Computed values

Cu10Te4S13 in Cm, Te on the Cu site, 2a position (0, 0, 0), optimal growth conditions for forming this defect / r2SCAN with HSE06 band edges / defect formation energy at the valence band maximum (q = +2): 0.96 eV / defect formation energy at the valence band maximum (q = +1): 0.81 eV / defect formation energy at the valence band maximum (q = 0): 1.28 eV / defect formation energy at the valence band maximum (q = -1): 2.30 eV